[DFT-r2SCAN] PdCa3 (Cmcm, No. 63): reflectivity for light of wavelength 450 nm = 51 %, reflectivity for light of wavelength 550 nm = 67 %, reflectivity for light of wavelength 633 nm = 71 %, reflectivity for light of wavelength 650 nm = 72 %
[DFT-r2SCAN] Ga6RuSr (P4/mmm, No. 123): NN Ga–Ga separation = 2.47 Å, NN Ru–Ga separation = 2.54 Å, NN Sr–Ga separation = 3.28 Å
[DFT-r2SCAN] Pd2GeO6 (Pnnm): G = 96.9 GPa, elastic modulus (E) = 247 GPa, Poisson's ratio = 0.27, mass density = 6.78 g/cm3, bulk modulus −V(∂P/∂V) = 167 GPa, universal anisotropy factor AU = 0.83
[DFT-HSE06] MoBaO4 (C2/m, No. 12): computed band gap = 5.39 eV; vs experiment: MoBaO4 (scheelite, I41/a): optical gap = 4.5 eV (powder, ball-milled 5 h at 500 rpm, crystallite size 24 nm, UV-Vis absorption)